With DFT-PBEsol, we obtain for trigonal Re2Cr [P-3m1, No. 164] (ε_biax = +1.2% in the (10-10) plane) a mean atomic volume of 13.9 A^3/atom.
Calculations on hexagonal VSeTe [P-6m2, No. 187] (-3.6% equibiaxial strain in (0001), other strain components zero) with rev-vdW-DF2 yield a net magnetization of 0.28 μB per atom.